Calculated properties

Task: estimate the r2SCAN meta-GGA result for the (001) surface of Na4ZnCdS4 in I222 (5.4 Å film).
Answer: surface energy 0.34 J/m2

Task: estimate the PW91 result for a (112̄0) slab of AlBN₂ in R3m (4.3 Å thick film) (remark: doubtful: it includes the strain energy of another functional's geometry).
Answer: surface energy 1.85 J/m2